{"compound": "In₄GaAs₃Sb₂", "space_group": "Cm", "system": "neutral As interstitial (Asᵢ), 30-atom supercell, referenced to the pure elements", "method": "mBEEF", "remark": "doubtful: it includes the strain energy of another functional's geometry", "defect formation enthalpy ΔH_f [eV]": 2.65}
{"compound": "La₂Fe₂CoPtB₄", "space_group": "C222", "method": "r2SCAN+rVV10", "remark": "doubtful: the average over energy may be far from the value at the Fermi level itself, and can even change the other way", "D(E) averaged from about 0.4 eV below to about 0.4 eV above E_F [states/eV per atom]": 0.432}
{"compound": "Y5SbBi4", "space_group": "Immm", "system": "neutral Bi vacancy (site 1 of 2), 30-atom cell", "method": "HSE06 hybrid DFT", "D(E) averaged from about 0.4 eV below to about 0.4 eV above E_F [states/eV per atom]": 0.175}
{"compound": "FeCo2InN", "space_group": "P2/m", "method": "r2SCAN meta-GGA", "D(E) averaged from about 0.4 eV below to about 0.4 eV above E_F [states/eV per atom]": 0.457, "electron spin polarization in an energy window around E_F [%]": -56.25, "highest spin magnetic moment among all atomic sites [μB]": 2.275}
{"compound": "Ta₈NiPt₃", "space_group": "P422", "method": "PET-OMat-S (machine-learned potential)", "transverse elastic wave velocity in the polycrystal [km s⁻¹]": 2.340, "Debye characteristic temperature from elastic data [K]": 302.0}
{"compound": "Ni₃Au₃InSn₅", "space_group": "P3m1", "system": "neutral vacant Au site (VAu) (site 2 of 3), 36-atom supercell, referenced to the pure elements", "method": "r2SCAN meta-GGA", "defect formation enthalpy ΔH_f [eV]": 1.31}
{"compound": "HgSnBi2", "space_group": "R-3m", "system": "(11-20) surface, 8.8 Å film", "method": "r2SCAN+rVV10", "D(E) averaged from about 0.2 eV below to about 0.2 eV above E_F [states/eV per atom]": 0.592}
{"compound": "Sc4BiTe3", "space_group": "I4/mmm", "system": "Pb substituting for Bi, 1 in 4", "method": "r2SCAN meta-GGA", "lattice parameter a [angstrom]": 5.913, "c-axis length [angstrom]": 11.84, "doped-site bond distance d_avg, averaged over the 6 nearest neighbours [angstrom]": 2.912, "change in average atomic volume [%]": -0.095}
{"compound": "MgZrNb₂O₈", "space_group": "P2", "system": "vanadium-for-Zr substitution, substitution level 1/4", "method": "HSE06 hybrid DFT", "calculated gap between the highest occupied and lowest unoccupied levels [eV]": 2.960, "M_tot per cell [μB]": 1, "highest spin magnetic moment among all atomic sites [μB]": 0.846}
{"compound": "AuAg₅", "space_group": "P6̄2m", "system": "(101̄0) surface, 17.1 Å thin film", "method": "HSE06 hybrid DFT", "work function [eV]": 4.05}
{"compound": "HfMoSi", "space_group": "P6̄2m", "system": "(101̄0) surface, 12.1 Å thin film", "method": "r2SCAN meta-GGA", "⟨d_NN⟩ [angstrom]": 2.582, "extent of the slab's atomic coordinates along the surface normal [angstrom]": 10.61, "min. internuclear distance [angstrom]": 2.479}
{"compound": "Np₂Pt₂In", "space_group": "P4/mbm", "system": "Hf-for-Np substitution (HfNp), substitution level 1/12", "method": "DFT (PBEsol)", "remark": "not the ground state", "lattice parameter a [angstrom]": 7.627, "c-axis length [angstrom]": 3.618, "doped-site bond distance d_avg, averaged over the 6 nearest neighbours [angstrom]": 2.815, "change in average atomic volume [%]": -1.028}
{"compound": "Pd5Au2Zn2", "space_group": "C2/m", "system": "(010) surface, 7.9 Å film", "method": "DFT (PBEsol)", "work function [eV]": 5.01}
{"compound": "Zr₂V₃Ir", "space_group": "R3̄m", "method": "PET-MAD-S 1.6 (machine-learned potential)", "enthalpy of formation [eV atom⁻¹]": -0.41}
{"compound": "FrCsMn₂Br₆", "space_group": "P6̄m2", "method": "MS1", "remark": "not the ground state", "calculated E_g [eV]": 1.98}
{"compound": "KSnBr₃", "space_group": "Cmcm", "method": "HISS", "CBM effective mass [mₑ]": 0.48}